Calculated properties

Compound & Symmetry & Case & Functional & Remark & Result \\
\hline
pristine Rh(111) & - & surface Rh atom (bonded to 9 Rh, and to S of the adsorbate; 0.1 Å above the adsorbate-free surface's top heavy atom) beside intact adsorbed SOCl2, surface coverage 1.01 nm⁻² & RPBE ΔSCF on r2SCAN+rVV10 geometries & at best metastable, as a reacted form is lower & Rh 3d5/2 core-level binding energy relative to E$_F$ (calibrated against one experimental peak) 307.27 eV; Rh 3d5/2 relative binding energy (substrate line set to zero) 0.05 eV \\
Al3Sc & Pm-3m & slip by 1/2[1-10] on (111), between atomic planes 2.36 Å apart & LDA on r2SCAN geometries & not checked against measurements & γ$_{us}$ (normal and lateral relaxation) 724 mJ/m² \\